1. Ag3AlTe4 (space group I-42m): r²SCAN+rVV10 D(E$_F$) 0.71 per eV per atom
2. Ca-Y-Al compound Ca$_3$YAl$_8$ (space group P3m1): r2SCAN D(E$_F$) 0.50 per eV per atom
3. Ti-Au-Al compound Ti$_2$AuAl (space group P4/mmm): r2SCAN D(E$_F$) 0.52 per eV per atom
4. V-Pd-Bi compound VPd$_{12}$Bi$_3$ (space group P4/mmm): r2SCAN D(E$_F$) 0.52 per eV per atom
5. Mn$_2$Te$_3$ (manganese telluride) (space group P6$_3$/mcm): r2SCAN D(E$_F$) 0.31 per eV per atom
6. La-Mg-Pt-Al compound LaMgPtAl (space group Amm2): r2SCAN D(E$_F$) 0.52 per eV per atom
7. MnTi$_2$Te$_6$ (manganese titanium telluride) (space group P$\bar{3}$m1): r²SCAN+rVV10 D(E$_F$) 0.49 per eV per atom
8. Rh-Ir compound Rh$_4$Ir (space group I4/m): r2SCAN D(E$_F$) 1.20 per eV per atom